DFT results

With ωB97M-V/C-PCM//B3LYP-D4, we obtain for the aqueous cleavage of the Si-H bond of Si(SiH3)(PH2)(OH)-H (a cluster model of silicon with phosphorus) by HF (with 3 extra explicit water molecules and 1 M etchant, via an associative route) (remark: this method missed its lab check; in ωB97M-V/SMD it lies below a neighboring minimum, so is no barrier from that side) a Gibbs energy of the first transition state relative to the separated reactants (Si-F forms and 2 H transfers, 25 °C) of 65.6 kJ/mol. Calculations on the cleavage of the Ge–O bond by HF in water for the GeF$_3$-OSiH$_3$ cluster model of oxidized SiGe (with 3 extra explicit water molecules and 1 M etchant, via an associative route) with ωB97M-V/C-PCM//B3LYP-D4 (remark: this method missed its lab check; no saddle was found, so a constrained structure stands in for it; in ωB97M-V/SMD it lies below a neighboring minimum, so is no barrier from that side) yield a Gibbs energy of the first transition state relative to the separated reactants (Ge-O forms, 25 °C) of 37.5 kJ/mol. With ωB97M-V/SMD//B3LYP-D4, we obtain for aqueous-phase scission of the germanium–silicon bond in Ge(SiH$_3$)(OH)$_2$-SiH$_3$ (a molecular model for SiGe) by H$_3$PO$_4$ (direct reaction in 1 M etchant without forming an adduct, 3 extra explicit solvent waters) (remark: this method missed its lab check; no saddle was found, so a constrained structure stands in for it) a Gibbs energy of the first transition state relative to the separated reactants (Ge-O forms, Ge-Si breaks and H transfer, 25 °C) of 158.7 kJ/mol. With r2SCAN-D4/SMD//B3LYP-D4, we obtain for the aqueous cleavage of the Si-O bond of SiF3-OSi(CH3)3 (a cluster model of a silylated oxide or low-k film) by HF2⁻ (3 further explicit waters, etchant at 1 mol/L, associative path) (remark: this method missed its lab check; no saddle was found, so a constrained structure stands in for it) a Gibbs energy of the first transition state relative to the separated reactants (Si-F forms, 25 °C) of 27.8 kJ/mol. Calculations on splitting of SiF$_3$–CH$_3$ (a cluster mimicking low-k organosilica) at the Si–C bond by HF under aqueous conditions (1 further explicit water, etchant at 1 mol/L, associative path) with r2SCAN-D4/SMD//B3LYP-D4 (remark: this method missed its lab check; in ωB97M-V/SMD it lies below a neighboring minimum, so is no barrier from that side) yield a Gibbs energy of the first transition state relative to the separated reactants (Si-F forms and H transfer, 25 °C) of 42.1 kJ/mol. With ωB97M-V/SMD//B3LYP-D4, we obtain for the attack of H$_2$SO$_4$(aq) that breaks the Si–N bond of Si(NHSiH$_3$)$_3$-NH$_2$ (a cluster representing silicon nitride) (explicit solvation by 3 extra waters, 1 molar etchant in preassociated form, associative channel) (remark: this method missed its lab check; in ωB97M-V/SMD it lies below a neighboring minimum, so is no barrier from that side) a Gibbs energy of the first transition state relative to the separated reactants (Si-O forms and H transfer, 25 °C) of -10.0 kJ/mol. Calculations on aqueous-phase oxidation by H$_2$O$_2$ of the Si-H bond in silicon modeled as a Si(SiH$_3$)$_2$F-H cluster (3 more waters included explicitly, 1 mol dm⁻³ etchant, oxidation proceeds stepwise) with ωB97M-V/SMD//B3LYP-D4 (remark: this method missed its lab check; in ωB97M-V/SMD it lies below a neighboring minimum, so is no barrier from that side) yield a Gibbs energy of the first transition state relative to the separated reactants (Si-O forms and H transfer, 25 °C) of 35.1 kJ/mol. With PBE0-D3(BJ)/SMD//B3LYP-D4, we obtain for the aqueous cleavage of the Ge-O bond of GeH2(GeH3)-OH (a cluster model of germanium) by HF2⁻ (3 further explicit waters, etchant at 1 mol/L, associative path) (remark: this method missed its lab check; no saddle was found, so a constrained structure stands in for it) a Gibbs energy of the first transition state relative to the separated reactants (Ge-F forms and H transfer, 25 °C) of 57.6 kJ/mol and a Gibbs energy of the second transition state relative to the separated reactants (Ge-O breaks, 25 °C) of 35.8 kJ/mol.